{"formula": "CuGa₂Se₄", "sg": "I-42m", "xc": "r2SCAN", "elastic constant C11 [GPa]": 62.3, "elastic constant C12 [GPa]": 43.9, "elastic constant C13 [GPa]": 30.5, "elastic constant C33 [GPa]": 63.4, "elastic constant C44 [GPa]": 28.5, "elastic constant C66 [GPa]": 29.1}
{"formula": "Y₈Si₅As", "sg": "I-4", "xc": "r2SCAN", "elastic constant C16 [GPa]": -1.2}
{"formula": "C15b HfNi₅", "xc": "r2SCAN", "elastic constant C11 [GPa]": 323, "elastic constant C12 [GPa]": 146, "elastic constant C44 [GPa]": 110}
{"formula": "beta-HgB₄O₇", "xc": "r2SCAN", "elastic constant C44 [GPa]": 104, "elastic constant C55 [GPa]": 63.7, "elastic constant C66 [GPa]": 44.8}
{"formula": "Na₃FeSe₃", "sg": "P2₁/c", "xc": "r2SCAN", "elastic constant C46 [GPa]": -3.2}
{"formula": "CoAl₂", "sg": "P4/mmm", "xc": "r2SCAN", "elastic constant C11 [GPa]": 288, "elastic constant C12 [GPa]": 34.0, "elastic constant C13 [GPa]": 50.6, "elastic constant C33 [GPa]": 371, "elastic constant C44 [GPa]": 58.1, "elastic constant C66 [GPa]": 58.1}
{"formula": "SrInSn₄", "sg": "Immm", "xc": "r2SCAN", "elastic constant C11 [GPa]": 80.2, "elastic constant C12 [GPa]": 18.9, "elastic constant C13 [GPa]": 37.2, "elastic constant C22 [GPa]": 73.6, "elastic constant C23 [GPa]": 17.0, "elastic constant C33 [GPa]": 59.2}
{"formula": "Eu₂HoTaO₆", "sg": "P2₁/c", "xc": "r2SCAN", "elastic constant C46 [GPa]": 6.4}
{"formula": "RhPt₂Cu", "sg": "Cmmm", "xc": "r2SCAN", "elastic constant C11 [GPa]": 418, "elastic constant C12 [GPa]": 200, "elastic constant C13 [GPa]": 131, "elastic constant C22 [GPa]": 342, "elastic constant C23 [GPa]": 185, "elastic constant C33 [GPa]": 455}
{"formula": "Ag₈Zn₂Al", "sg": "C2/m", "xc": "r2SCAN", "elastic constant C11 [GPa]": 155, "elastic constant C12 [GPa]": 99.0, "elastic constant C13 [GPa]": 61.1, "elastic constant C22 [GPa]": 127, "elastic constant C23 [GPa]": 95.5, "elastic constant C33 [GPa]": 164}
{"formula": "Ta4AlC3", "sg": "P63/mmc", "xc": "r2SCAN", "elastic constant C11 [GPa]": 465, "elastic constant C12 [GPa]": 156, "elastic constant C13 [GPa]": 152, "elastic constant C33 [GPa]": 396, "elastic constant C44 [GPa]": 183}
{"formula": "LiAgF₄", "sg": "C2/c", "xc": "r2SCAN", "elastic constant C46 [GPa]": -0.4}